{"compound": "TaNbCN", "space_group": "No. 174", "system": "+1.5% biaxial strain parallel to (11-20)", "method": "DFT (r2SCAN)", "density of states within about 0.4 eV of the Fermi level [states/eV per atom]": 0.326}
{"compound": "AlB7N6Sb2", "space_group": "No. 6", "method": "optB88-vdW", "density of states within about 0.4 eV of the Fermi level [states/eV per atom]": 0.135}
{"compound": "MgAu2P", "space_group": "No. 62", "system": "keeping the MgNi2P lattice", "method": "DFT (r2SCAN)", "density of states within about 0.4 eV of the Fermi level [states/eV per atom]": 0.265}
{"compound": "InAg3O2", "space_group": "Pmma", "method": "TPSS", "density of states within about 0.4 eV of the Fermi level [states/eV per atom]": 0.177}
{"compound": "Li4Ru3NiO8", "space_group": "No. 166", "method": "DFT-PBEsol", "density of states within about 0.4 eV of the Fermi level [states/eV per atom]": 0.463, "spin polarisation near the Fermi level [%]": -48.51, "largest spin moment on one atom [μB]": 1.545}
{"compound": "ordered K0.5Li0.5Ti2O4", "space_group": "No. 216", "method": "DFT (r2SCAN)", "density of states within about 0.4 eV of the Fermi level [states/eV per atom]": 0.360}
{"compound": "TaSiC2", "space_group": "P3m1", "system": "at 3 GPa", "method": "RPBE", "density of states within about 0.4 eV of the Fermi level [states/eV per atom]": 0.300}
{"compound": "Ti2CN", "space_group": "No. 65", "system": "+3.6% shear, axes [001] and [100]", "method": "DFT (LDA)", "density of states within about 0.4 eV of the Fermi level [states/eV per atom]": 0.323}
{"compound": "CoWP", "space_group": "Pnma", "method": "PW91", "density of states within about 0.4 eV of the Fermi level [states/eV per atom]": 0.614}
{"compound": "CoNi3Si8", "space_group": "No. 221", "system": "+1.6% biaxial strain parallel to (110)", "method": "DFT-PBEsol", "remark": "doubtful", "density of states within about 0.4 eV of the Fermi level [states/eV per atom]": 0.189}
{"compound": "Ge8Si7C", "space_group": "Cm", "system": "at 2 GPa", "method": "DFT-PBEsol", "density of states within about 0.4 eV of the Fermi level [states/eV per atom]": 0.081}
{"compound": "Cd6B2C3O3", "space_group": "No. 25", "method": "optB86b-vdW", "density of states within about 0.4 eV of the Fermi level [states/eV per atom]": 0.195}
{"compound": "ordered TiSi0.5Ge1.5", "space_group": "No. 20", "method": "revTPSS", "density of states within about 0.4 eV of the Fermi level [states/eV per atom]": 0.355}
{"compound": "NbZrCrN3", "space_group": "I4mm", "system": "+1% biaxial strain in the (001) plane, other dimensions held", "method": "DFT-PBE", "density of states within about 0.4 eV of the Fermi level [states/eV per atom]": 0.407, "energy relative to the unstrained cell [meV/atom]": 4.058, "mean in-plane stress, positive in tension [GPa]": 5.861}
{"compound": "RuIr2NbO8", "space_group": "No. 35", "method": "PBE+U", "density of states within about 0.4 eV of the Fermi level [states/eV per atom]": 0.439, "spin polarisation near the Fermi level [%]": -3.42, "largest spin moment on one atom [μB]": 0.429}
{"compound": "TiPtSe4", "space_group": "No. 11", "system": "keeping the SnPtSe4 lattice", "method": "DFT (LDA)", "remark": "doubtful", "density of states within about 0.4 eV of the Fermi level [states/eV per atom]": 0.369}